{"compound": "P21/c Pb2O3(10-2) on R-3m CaCN2(01-12)", "method": "r2SCAN+rVV10", "work per unit area to separate the interface into two free surfaces [J m⁻²]": 0.719, "shortest film–substrate distance [Å]": 2.29, "interfacial dipole [eV]": 0.655}
{"compound": "P-6m2 GaSe(0001) on P-3m1 Er2O2Se(0001)", "method": "r2SCAN+rVV10", "work per unit area to separate the interface into two free surfaces [J m⁻²]": 0.475, "shortest film–substrate distance [Å]": 3.26, "interfacial dipole [eV]": -0.463}
{"compound": "β-PbF2(111) covered by rhombohedral Ba2NF(0001)", "method": "r2SCAN+rVV10", "work per unit area to separate the interface into two free surfaces [J m⁻²]": 0.717, "shortest film–substrate distance [Å]": 2.34, "interfacial dipole [eV]": -0.483}
{"compound": "CsCl-type SmRh(110) covered by cubic V3Sb(110)", "method": "r2SCAN+rVV10", "work per unit area to separate the interface into two free surfaces [J m⁻²]": 3.75, "shortest film–substrate distance [Å]": 2.44, "work function of the film minus that of the substrate [eV]": 0.460}
{"compound": "anti-bixbyite magnesium phosphide (110) covered by monoclinic bismuth diselenide (100)", "method": "r2SCAN+rVV10", "work per unit area to separate the interface into two free surfaces [J m⁻²]": 1.14, "shortest film–substrate distance [Å]": 2.31, "interfacial dipole [eV]": 0.213}
{"compound": "hexagonal niobium diboride (10-11) covered by WC-type molybdenum phosphide (10-11)", "method": "r2SCAN+rVV10", "work per unit area to separate the interface into two free surfaces [J m⁻²]": 3.66, "shortest film–substrate distance [Å]": 2.15, "work function of the film minus that of the substrate [eV]": 0.188}
{"compound": "P-31m Ta2N(10-10) on P63/mmc Ru(10-10), fit 4", "method": "r2SCAN+rVV10", "work per unit area to separate the interface into two free surfaces [J m⁻²]": 4.87, "shortest film–substrate distance [Å]": 2.06, "work function of the film minus that of the substrate [eV]": -0.638}
{"compound": "rhombohedral KErTe2(11-20) covered by body-centered tetragonal indium(110), fit 4", "method": "r2SCAN+rVV10", "remark": "this method failed a lab check: work of separation", "work per unit area to separate the interface into two free surfaces [J m⁻²]": 0.547}
{"compound": "R-3m PtCoO2(01-12) on Pm-3m YMg(100), fit 3", "method": "r2SCAN+rVV10", "work per unit area to separate the interface into two free surfaces [J m⁻²]": 3.66, "shortest film–substrate distance [Å]": 2.14, "work function of the film minus that of the substrate [eV]": 2.03}
{"compound": "orthorhombic titanium monosilicide (001) covered by hexagonal thulium(10-11)", "method": "r2SCAN+rVV10", "work per unit area to separate the interface into two free surfaces [J m⁻²]": 3.01, "shortest film–substrate distance [Å]": 2.76, "work function of the film minus that of the substrate [eV]": -0.715}
{"compound": "hexagonal molybdenum ditelluride (0001) covered by tetragonal cesium azide (110), fit 2", "method": "r2SCAN+rVV10", "work per unit area to separate the interface into two free surfaces [J m⁻²]": 0.158, "shortest film–substrate distance [Å]": 3.91, "interfacial dipole [eV]": -0.478}
{"compound": "fluorite calcium fluoride (111) covered by rhombohedral Bi3Se4(0001)", "method": "r2SCAN+rVV10", "remark": "this method failed a lab check: work of separation", "work per unit area to separate the interface into two free surfaces [J m⁻²]": 0.206}
{"compound": "F-43m BeS(110) on F-43m CdS(110)", "method": "r2SCAN+rVV10", "work per unit area to separate the interface into two free surfaces [J m⁻²]": 0.380, "shortest film–substrate distance [Å]": 2.13, "interfacial dipole [eV]": 0.366}
{"compound": "molybdenum(110) on an anti-anatase-structured dimolybdenum nitride (101) substrate", "method": "r2SCAN+rVV10", "reversible work per unit area to separate the interface into two free surfaces [J m⁻²]": 4.67, "work of adhesion (lesser of the work of separation and twice the metal surface energy) [J m⁻²]": 4.67, "wetting angle θ [degrees]": 67.3, "interfacial separation [Å]": 1.44}
{"compound": "monoclinic strontium dialuminate (110) covered by rhombohedral Sb2TeSe2(0001), fit 2", "method": "r2SCAN+rVV10", "work per unit area to separate the interface into two free surfaces [J m⁻²]": 0.478, "shortest film–substrate distance [Å]": 2.24, "interfacial dipole [eV]": -0.227}
{"compound": "cubic aluminum arsenide (110) covered by hexagonal indium(III) selenide (10-10)", "method": "r2SCAN+rVV10", "work per unit area to separate the interface into two free surfaces [J m⁻²]": 0.726, "shortest film–substrate distance [Å]": 2.39, "interfacial dipole [eV]": 0.0364}
{"compound": "I41/amd Sn(100) on Im-3m Cs(111), fit 3", "method": "r2SCAN+rVV10", "work per unit area to separate the interface into two free surfaces [J m⁻²]": 0.822, "shortest film–substrate distance [Å]": 3.58, "work function of the film minus that of the substrate [eV]": 2.21}
{"compound": "P-6m2 MoP(0001) on Im-3m Ta(110), fit 2", "method": "r2SCAN+rVV10", "work per unit area to separate the interface into two free surfaces [J m⁻²]": 5.44, "shortest film–substrate distance [Å]": 2.54, "work function of the film minus that of the substrate [eV]": -0.735}
{"compound": "tetragonal Bi2OS2(001) covered by cubic strontium titanate (100), fit 2", "method": "r2SCAN+rVV10", "work per unit area to separate the interface into two free surfaces [J m⁻²]": 0.515, "shortest film–substrate distance [Å]": 2.81, "interfacial dipole [eV]": 0.0168}
{"compound": "P63/mmc Nb2GaC(0001) on Fm-3m Cu(111)", "method": "r2SCAN+rVV10", "work per unit area to separate the interface into two free surfaces [J m⁻²]": 4.39, "shortest film–substrate distance [Å]": 2.51, "work function of the film minus that of the substrate [eV]": -0.0353}
{"compound": "hexagonal zinc(0001) covered by tetragonal MnIr(101)", "method": "r2SCAN+rVV10", "work per unit area to separate the interface into two free surfaces [J m⁻²]": 3.33, "shortest film–substrate distance [Å]": 2.63, "work function of the film minus that of the substrate [eV]": 0.877}
{"compound": "cubic yttrium antimonide (100) covered by cubic LaNi2(111)", "method": "r2SCAN+rVV10", "work per unit area to separate the interface into two free surfaces [J m⁻²]": 1.21, "shortest film–substrate distance [Å]": 2.61, "work function of the film minus that of the substrate [eV]": -0.978}
{"compound": "cubic barium stannate (100) covered by trigonal neodymium oxyselenide (0001)", "method": "r2SCAN+rVV10", "work per unit area to separate the interface into two free surfaces [J m⁻²]": 1.56, "shortest film–substrate distance [Å]": 2.00, "interfacial dipole [eV]": 0.129}
{"compound": "P63/mmc CaIn2P2(0001) on Pnma BiF3(101)", "method": "r2SCAN+rVV10", "work per unit area to separate the interface into two free surfaces [J m⁻²]": 0.916, "shortest film–substrate distance [Å]": 2.12, "interfacial dipole [eV]": -0.482}
{"compound": "trigonal SrMg2Sb2(10-11) covered by tetragonal TaMoN(001)", "method": "r2SCAN+rVV10", "remark": "this method failed a lab check: work of separation", "work per unit area to separate the interface into two free surfaces [J m⁻²]": 0.760}
{"compound": "Fm-3m Au(111) on C2/c ZnSiO3(100)", "method": "r2SCAN+rVV10", "remark": "this method failed a lab check: work of separation", "work per unit area to separate the interface into two free surfaces [J m⁻²]": 0.974}
{"compound": "gold(001) on a berlinite-structured gallium phosphate (01−12) substrate", "method": "r2SCAN+rVV10", "remark": "this method failed a lab check: a work of adhesion's change between two substrates", "reversible work per unit area to separate the interface into two free surfaces [J m⁻²]": 0.530, "work of adhesion (lesser of the work of separation and twice the metal surface energy) [J m⁻²]": 0.534, "wetting angle θ [degrees]": 128}
{"compound": "hexagonal boron nitride (0001) covered by cubic sodium fluoride (100)", "method": "r2SCAN+rVV10", "work per unit area to separate the interface into two free surfaces [J m⁻²]": 0.289, "shortest film–substrate distance [Å]": 2.99, "interfacial dipole [eV]": -0.292}
{"compound": "monoclinic lanthanum disilicate (011) covered by monoclinic zirconium triselenide (001)", "method": "r2SCAN+rVV10", "work per unit area to separate the interface into two free surfaces [J m⁻²]": 0.327, "shortest film–substrate distance [Å]": 3.26, "interfacial dipole [eV]": 0.789}
{"compound": "trigonal strontium metaantimonate (11-20) covered by fluorite calcium fluoride (110)", "method": "r2SCAN+rVV10", "work per unit area to separate the interface into two free surfaces [J m⁻²]": 0.903, "shortest film–substrate distance [Å]": 2.00, "interfacial dipole [eV]": -1.90}
{"compound": "fluorite calcium fluoride (111) covered by orthorhombic CaAg(001)", "method": "r2SCAN+rVV10", "remark": "this method failed a lab check: work of separation", "work per unit area to separate the interface into two free surfaces [J m⁻²]": 0.510}
{"compound": "hexagonal molybdenum diselenide (0001) covered by cubic sodium fluoride (100)", "method": "r2SCAN+rVV10", "work per unit area to separate the interface into two free surfaces [J m⁻²]": 0.245, "shortest film–substrate distance [Å]": 3.15, "interfacial dipole [eV]": -0.112}